Calculations on CdZnO2 (Pna21) with r²SCAN yield an isochoric specific heat at 298 K of 0.393 J/(g K).

Calculations on LaRu2PN (Cmcm) with r²SCAN yield a plasma energy of 3.7 eV, a root mean square Fermi speed of 0.36 ×10⁶ m/s, a coupling weighted logarithmic mean phonon energy of 18 meV, a coupling weighted root mean square phonon energy of 26 meV, a lambda times mean square phonon energy of 560 meV² and a phonon energy below which half of lambda lies of 16 meV.